Within r²SCAN, Sr₃Zn₈Ga₃ [C2/m, #12] is found to have a mean Bader charge (Sr) of 1.32 e, a mean Bader charge (Zn) of -0.28 e and a mean Bader charge (Ga) of -0.57 e.
Within r2SCAN+rVV10, Ce₂BiSbTe₂ [P4̄m2, #115] is found to have a sizes of spin moments (with spin-orbit coupling, Ce) of 1.00 μB.